Calculated properties

Compound; Space group; Functional; Remark; Energy relative to the composition-weighted average of HfZrSSe3 and HfTiSSe3 in their C2/m forms [meV/atom]
Hf2ZrTiS2Se6; Cm; LDA; doubtful: it includes the strain energy of another functional's geometry; 3.842